DFT results

RuIrSi2 (space group P4/mmm), In substituting for Ir, 1 in 8 | r2SCAN (remark: doubtful: the cell's symmetry or starting geometry may have kept it from a lower structure) | doped-site bond distance d_avg, averaged over the 14 nearest neighbours 2.840 Å | ΔV_atom/V_atom 2.570 %